{"compound": "Nb-doped SnO2 (P42/mnm, 4.17% of Sn sites substituted, 1.1×10²¹ cm⁻³)", "system": "without spin-orbit coupling, periodic arrangement of neutral dopant atoms, undoped bulk r2SCAN cell dimensions", "method": "HSE06 on r²SCAN geometries", "remark": "not checked against measurements", "mean energy of the majority-spin Nb d level in the conduction band (above the valence band edge) [eV]": 5.71, "bottom of the majority-spin Nb d level in the conduction band (above the valence band edge) [eV]": 5.49, "top of the majority-spin Nb d level in the conduction band (above the valence band edge) [eV]": 5.86, "filling of the majority-spin Nb d level in the conduction band [%]": 0.0, "share on Nb of the majority-spin Nb d level in the conduction band [%]": 72}